compound & symmetry & method & volume [Å³/atom] \\
\hline
YbNi4B & P6/mmm & r2SCAN meta-GGA & 12.0 \\